GFN1-xTB (tight binding) predicts that Ga6InP7 [No. 160] ((0001) plane strained biaxially by -1%) has a volume of 22.5 Å³/atom. vdW-DF-cx predicts that Au7Si [No. 225] has a volume of 17.3 Å³/atom. PET-OMat-S (machine-learned potential) predicts that CaF6InV [No. 149] (under uniaxial strain of -2.25% in the [0001] direction) has a volume of 18.3 Å³/atom. DFT-LDA gives Hf2MoNi [No. 123] a volume of 16.1 Å³/atom. r²SCAN+SOC predicts that Pt3Sc2Ta [No. 71] has a volume of 18.2 Å³/atom. SevenNet-l3i5 (machine-learned potential) predicts that AgPd5V2 [No. 139] (remark: not the ground state) has a volume of 15.2 Å³/atom. DFT (PBEsol) gives CrMo4 [No. 2] a volume of 14.6 Å³/atom. hybrid DFT (HSE06) predicts that As3HgMgPSn2 [No. 1] ((001) plane strained biaxially by +0.75%) has a volume of 27.4 Å³/atom. DFT (PBEsol) gives AlAs2In3P2 [No. 156] (under uniaxial strain of -4.5% in the [1-100] direction) a volume of 24.9 Å³/atom. HISS predicts that Mg3PtAl3Ge2 [P-62m] has a volume of 17.4 Å³/atom. BEEF-vdW gives Ag2HgS3SeSn [No. 8] (under uniaxial strain of -1% in the [010] direction) a volume of 27.0 Å³/atom. mBEEF predicts that F4MgNaTl [No. 107] has a volume of 15.6 Å³/atom.